Computed values

At the RPBE on rescaled r2SCAN geometries level, B in an interstitial position (B_i) in Cu in Fm-3m, No. 225 (under 1 bar each of B2H6 and H2, if no compound forms) (remark: the same calculation in r2SCAN missed its lab check on heats of solution) shows a log10 of the solubility in B atoms per host atom (100 °C) of -16.2, a log10 of the solubility in B atoms per host atom (400 °C) of -6.7 and a log10 of the solubility in B atoms per host atom (800 °C) of -2.2. According to r2SCAN meta-GGA, B in an interstitial position (B_i) in Ni3Si in Pm-3m, No. 221 (under 1 bar each of B2H6 and H2, if no compound forms) (remark: not checked against measurements) has a log10 of the solubility in B atoms per host atom (100 °C) of -7.6 and a log10 of the solubility in B atoms per host atom (400 °C) of -2.3.